Pt-Ag-Cu compound PtAgCu2 (No. 139), Au_Cu center, 1 in 16 | DFT (r2SCAN) | substitution energy 0.31 eV